- trigonal MoS10Sn4 (space group P-3m1): r²SCAN+rVV10 density of states within about 0.4 eV of the Fermi level 0.176 states/eV per atom
- tetragonal CuP4Pd3Sr2 (space group P-4m2): DFT (PBEsol) volume 17 Å³ per atom
- tetragonal FePt4Zn (space group P4/mmm), -3% biaxial strain in the (001) plane: PET-OMat-S (machine-learned potential) energy relative to the unstrained cell 22.00 meV/atom, mean in-plane stress, positive in tension -8.685 GPa
- trigonal AlGa2N2P (space group P3m1), at 10 GPa: hybrid DFT (HSE06) density of states within about 0.2 eV of the Fermi level 0.047 states/eV per atom
- trigonal Cl6Hf2Li (space group P-31m), at 1.5 GPa: OFR2 density of states within about 0.2 eV of the Fermi level 0.763 states/eV per atom
- orthorhombic Au3Ba8Cu3Zn2 (space group Fmm2), Fmm2 order with 25% unlike pairs: DFT (r2SCAN) density 6.140 g/cm³, mean distance to the nearest neighbour 2.999 Å, lattice constant a 9.292 Å, lattice constant b 9.305 Å, lattice constant c 25.16 Å
- Mn6Te5S (space group R3), +1.6% uniaxial strain along [11-20]: HISS calculated smallest direct gap 2.024 eV, largest spin moment on one atom 4.632 μB
- tetragonal Al2Cu2Rh (space group P4/m): LDA+SOC density of states within about 0.2 eV of the Fermi level 0.400 states/eV per atom
- rhombohedral MgNi2Ru6Sc3 (space group R3m): DFT (r2SCAN) density 7.937 g/cm³, mean distance to the nearest neighbour 2.675 Å, lattice constant a 5.074 Å, lattice constant c 24.86 Å, mean distance from the Mg site to its 16 nearest neighbours 3.002 Å
- tetragonal Co3Ga3MoTi (space group P-4m2): TM (remark: doubtful: it includes the strain energy of another functional's geometry) formation energy -0.2 eV per atom
- VSi2 (space group I4/mmm): WC density of states within about 0.2 eV of the Fermi level 0.401 states/eV per atom, mean Fermi velocity 5.061 10⁵ m/s
- cubic GaRu2Ti (space group Fm-3m), on the lattice of TiCo2Ga: hybrid DFT (HSE06) calculated band gap 0.0 eV